With r²SCAN, we obtain for fcc Cu(110) capped with a thin melt-quenched Ta layer (layer of 26 atoms per nm², mean of 2 samples, 108 Å² surface cell) (remark: a learned potential made the layer) a mean Cu-Ta bond length between added atoms and the substrate of 2.83 Å. With r²SCAN, we obtain for fcc Cu(100) with one adsorbed Ta atom per cell (102 Å² surface cell) a mean Cu-Ta bond length between added atoms and the substrate of 2.60 Å.